DFT results

CaLa2Si2Te2 [P-3m1] was studied in r2SCAN, where its formation enthalpy equals -1.4 eV atom⁻¹.
Within r2SCAN+rVV10, RbMo2SbO8 [C2/c] is found to have a formation enthalpy of -2.0 eV atom⁻¹.
Within r2SCAN+rVV10, RbAu$_{2}$ [Pmma, #51] is found to have a formation enthalpy of -0.2 eV atom⁻¹.
TeSeO$_{4}$ [Cc, #9] was studied in r2SCAN+rVV10, where its formation enthalpy equals -0.9 eV atom⁻¹.
Mo$_{2}$ReP$_{3}$ [P-62m, #189] was studied in r2SCAN, where its formation enthalpy equals -0.6 eV atom⁻¹.
Within r2SCAN, Li$_{4}$SrGe$_{2}$O$_{7}$ [Cc, #9] is found to have a formation enthalpy of -2.3 eV atom⁻¹.
LiZn$_{12}$ [I4/mmm, #139] was studied in r2SCAN, where its formation enthalpy equals 0.0 eV atom⁻¹.
Within r2SCAN+D4, Sc$_{2}$CF$_{2}$ [P-3m1, #164] is found to have a formation enthalpy of -2.7 eV atom⁻¹.
Within r2SCAN, YThGa$_{4}$ [P6/mmm, #191] is found to have a formation enthalpy of -0.8 eV atom⁻¹.
NaCaPtH$_{6}$ [F-43m, #216] was studied in r2SCAN, where its formation enthalpy equals -0.5 eV atom⁻¹.
CdAl$_{2}$Te$_{4}$ [P-3m1, #164] was studied in rev-vdW-DF2, where its formation enthalpy equals -0.3 eV atom⁻¹.
Within r2SCAN, Ti$_{2}$Be$_{2}$Al [Fdd2, #43] is found to have a formation enthalpy of -0.2 eV atom⁻¹.